{"compound": "RuSi(110) (CsCl type, Ru/Si-terminated): cyclo[C(CH2CH3)(SiCl)CHCHCHCH]* → cyclo[C(CH2CH3)(Si)CHCHCHCH]* + Cl*", "method": "RPBE//rev-vdW-DF2", "barrier height from the adsorbed reactant to the transition state [eV]": 0.87}
{"compound": "gas-phase dissociative ionization e⁻ + ZnMeEt → ZnMe⁺ + C2H5 + 2 e⁻", "method": "CCSD(T)//ωB97X-D3(BJ)", "remark": "not checked against measurements", "0 K thermochemical threshold energy [eV]": 10.24}
{"compound": "the aqueous cleavage of the Ge-H bond of Ge(SiH3)2F-H (a cluster model of SiGe) by HF", "system": "3 further explicit waters, etchant at 1 mol/L, associative path", "method": "LC-ωPBE-D3(BJ)/SMD//B3LYP-D4", "remark": "this method missed its lab check", "Gibbs free energy of the reactant complex relative to the separated reactants at 25 °C [kJ/mol]": 26.3, "Gibbs free energy of the intermediate (adduct) relative to the separated reactants at 25 °C [kJ/mol]": 42.0, "Gibbs energy change from the separated reactants to transition state 2 (Ge–H bond scission accompanied by hydrogen transfer) at 25 °C [kJ/mol]": 127.3, "Gibbs energy ΔG of the post-reactive complex relative to the reactants at infinite separation (25 °C) [kJ/mol]": 8.1}
{"compound": "Sn-substituted perovskite CaTiO3 (4 Sn on Ti sites per 8 formula units)", "system": "one SQS realization, zero-stress geometry, s.g. P1", "method": "DD-PBE0 on r2SCAN+rVV10 geometries", "remark": "not checked against measurements", "theoretical band-gap energy [eV]": 5.03}